Computed values

Compound	Space group	Case	Method	Remark	Result
HfCoGa	P-62m	(11-20) surface	r2SCAN	-	surface energy per unit area 2.19 J/m^2
Na$_{2}$MgBr$_{4}$	#55	-	r²SCAN+rVV10	-	B$_{0}$ 27 GPa
AgSe2	Pa-3	(210) surface	r2SCAN	-	surface energy per unit area 0.37 J/m^2
Sc$_{5}$Sb$_{2}$	#63	compare: mixture	LDA	-	LDA equilibrium volume 21.78 Å3/atom; E$_{f}$ (LDA) -0.734 eV/atom; maximum local magnetic moment (LDA) 0.00 μB
AgSbTeO$_{6}$	#163	-	HSE06	-	HSE06 Fermi surface complexity factor for electrons 1; HSE06 electron effective mass along the lightest direction 0.31 m_0; HSE06 electron effective mass along the heaviest direction 0.48 m_0; minimum vertical separation between the two lowest conduction bands near the CBM (HSE06) 0.99 eV; assured electron complexity factor (HSE06) 1; assured electron density-of-states effective mass (HSE06) 0.36 m_0
Mn$_{16}$Rh$_{15}$HgSi$_{16}$	#8	-	r2SCAN	-	density 7.54 g/cm³; energy relative to competing phases 39 meV/atom; cohesion energy 5.00 eV/atom; N(E$_{F}$) 0.31 per eV per atom
Sr(N$_{3}$)$_{2}$	#70	-	HSE06	-	calculated band gap 4.97 eV
CaZnSi	P63/mmc	-	r²SCAN+rVV10	-	formation energy -0.53 eV/atom
Sc$_{3}$Mg$_{3}$Pt$_{2}$	#123	-	r2SCAN	-	V/N 20.4 Å3/atom
Sc$_{5}$Sb$_{4}$S	#139	-	r2SCAN	-	equilibrium crystal shape (ECS) elongation 1.01; flatness of the crystal's equilibrium form 1; percentage of total facet area from the dominant form in the equilibrium morphology 67 %; average surface energy γ$_{avg}$ of the Wulff particle 0.47 J/m^2; energy of formation for a particle 5 nanometres in size -1.164 eV/atom; degree of sphericity of the equilibrium crystal habit 0.81
Sc$_{2}$TlC	#194	-	r2SCAN	-	rigidity modulus 59 GPa; E-modulus 146 GPa
Ti4Cd2O	C2/m	-	r2SCAN	-	rigidity modulus 47 GPa; E-modulus 124 GPa
ZnSb$_{2}$Te$_{4}$	#166	-	HSE06	-	calculated smallest direct band-gap energy E$_{g}$,dir 0.60 eV
ScOsP	#146	-	r2SCAN	-	rigidity modulus 113 GPa; E-modulus 286 GPa
Cs4LaSc3P8S28	C2	-	HSEsol	-	V/N 26.8 Å3/atom
Pr4Al3Si	Pmm2	-	r2SCAN	4f moments left out	maximum magnetic moment on an individual atom 0.18 μB; saturation magnetization 0.00 T; magnitude of the spin polarisation of the Fermi-level density of states 0.00 %; min(E$_{non}$-FM) − E$_{FM}$ -5 meV per magnetic atom
Ta$_{4}$Mo$_{3}$Fe	#47	-	r2SCAN	-	formation energy -0.14 eV/atom
HfV$_{3}$O$_{9}$	#14	-	r²SCANh	the magnetic order is undecided	maximum magnetic moment on an individual atom 0.66 μB; saturation magnetization 0.00 T; min(E$_{non}$-FM) − E$_{FM}$ -1 meV per magnetic atom
IrSbSe$_{4}$	#12	-	r2SCAN	-	density 6.85 g/cm³; energy relative to competing phases -36 meV/atom; cohesion energy 3.67 eV/atom
TaMoB$_{2}$	#38	(111) slab, slab: large	r2SCAN	-	oxygen adsorption energy calculated with the r²SCAN functional -1.38 eV
orthorhombic perovskite CaIrO$_{3}$	-	(010) slab	RPBE	-	RPBE-calculated oxygen adsorption energy ΔE_O* 1.99 eV
Y$_{2}$CdGe$_{2}$	#65	-	r2SCAN	-	V/N 23.0 Å3/atom
Cu$_{9}$Ag	#47	-	r2SCAN	-	formation energy 0.04 eV/atom
Er$_{2}$MgSe$_{4}$	#227	(111) slab	r²SCAN+rVV10	-	surface energy per unit area 0.84 J/m^2
D03 Cu$_{3}$Al	-	(211) slab	r2SCAN	-	surface energy per unit area 1.65 J/m^2
HfZrCoAs	P21/m	(20-1) surface	r2SCAN	-	surface energy per unit area 1.70 J/m^2
Sc$_{5}$ZrCo$_{4}$	#123	(001) slab, slab: large	RPBE	-	RPBE-calculated carbon adsorption energy ΔE_C* 0.51 eV; RPBE-calculated oxygen adsorption energy ΔE_O* -2.84 eV; difference in energy of adsorption (C minus O) at the GGA-RPBE level 3.349 eV
Cd$_{2}$UO$_{5}$	#15	-	DD-RSH-CAM with spin-orbit coupling	-	calculated band gap 5.19 eV
Au$_{5}$InSi	#123	(113) slab	r2SCAN	-	surface energy per unit area 0.69 J/m^2
Eu$_{2}$Zn$_{2}$As$_{3}$	#12	(001) slab	r²SCAN+rVV10	-	surface energy per unit area 0.75 J/m^2
Ba$_{3}$Al$_{3}$N$_{5}$	#2	(10$\bar{1}$) slab	r2SCAN	-	surface energy per unit area 0.54 J/m^2
CS$_{2}$	#64	(001) slab	r²SCAN+rVV10	-	valence band maximum below the vacuum level 6.51 eV